At the vdW-DF2 level, TaZr2TiN4 (#25) shows a N(E) within ~0.2 eV of E_F of 0.386 states/eV per atom.

According to DFT (PBEsol), Co2AgAl (P3m1) (-1% uniaxial strain along [1-100]) has a N(E) within ~0.2 eV of E_F of 0.795 states/eV per atom, a mean Fermi velocity ⟨v_F⟩ of 2.911 10⁵ m/s, a spin polarization P close to the Fermi level of -47.57 %, a maximum local spin moment of 1.827 Bohr magnetons, an E_strain of 0.470 meV/atom and a uniaxial stress (+ tensile, − compressive) of -1.334 GPa.

According to DFT (PBEsol), TaW4 (I4/mmm) has a N(E) within ~0.2 eV of E_F of 0.324 states/eV per atom, a Voigt–Reuss–Hill shear modulus of 141.3 GPa, a Young's modulus (Voigt–Reuss–Hill average) of 366.3 GPa, an elastic constant C11 of 511.2 GPa, an elastic constant C12 of 194.2 GPa and an elastic constant C13 of 196.8 GPa. When Ta0.2W0.8 (alloy, Im-3m) is measured, the Young's modulus is 321 GPa (polycrystal, powder metallurgy, read from smoothed curve).

According to r2SCAN meta-GGA, vanadium disilicide (VSi2) (#70) has a N(E) within ~0.2 eV of E_F of 0.423 states/eV per atom.

According to HSE06 hybrid DFT, VMoN2 (#38) has a N(E) within ~0.2 eV of E_F of 0.413 states/eV per atom.

At the HSE06 hybrid DFT level, Fr2WOCl5 (I4mm) (at 4 GPa) shows a N(E) within ~0.2 eV of E_F of 0.369 states/eV per atom.

At the HSE06 hybrid DFT level, WCu2Al (#99) shows a N(E) within ~0.2 eV of E_F of 0.316 states/eV per atom and a mean Fermi velocity ⟨v_F⟩ of 5.879 10⁵ m/s.

According to SCAN, TiAgB (#63) (biaxial ε_∥ = +1.2%, (100) plane) has a N(E) within ~0.2 eV of E_F of 0.417 states/eV per atom.

According to DFT (PBEsol), MgScTiCSn (#47) (uniaxially strained by +2.25% along [010], zero transverse strain) has a N(E) within ~0.2 eV of E_F of 0.604 states/eV per atom, an E_strain of 4.975 meV/atom and a uniaxial stress (+ tensile, − compressive) of 4.088 GPa.

At the DFT-LDA level, MnP-type nickel germanide (biaxial ε_∥ = -3%, (001) plane) shows a N(E) within ~0.2 eV of E_F of 0.375 states/eV per atom.

According to HSE06 hybrid DFT, HfTaNb2Ge2 (#107) has a N(E) within ~0.2 eV of E_F of 0.300 states/eV per atom, a Voigt–Reuss–Hill shear modulus of 65.74 GPa, a Young's modulus (Voigt–Reuss–Hill average) of 175.7 GPa, an elastic constant C11 of 221.2 GPa, an elastic constant C12 of 179.0 GPa and an elastic constant C13 of 114.2 GPa.

At the DFT-LDA level, PdIn2 (#129) shows a N(E) within ~0.2 eV of E_F of 0.279 states/eV per atom.